compound	space group	theory	remark	enthalpy of formation [eV/atom]
PtIr2Si2	P-3m1	PET-OMat-S (machine-learned potential)	-	-0.6
SnGe5Se6	P2/m	LDA	doubtful: it includes the strain energy of another functional's geometry	-0.3